MACE-MPA-0 (machine-learned potential) predicts that orthorhombic Al₈BaEu (Cmmm, orthorhombic) (remark: without LO-TO splitting) has a maximum zone-center phonon frequency (no LO-TO splitting) of 346 1/cm.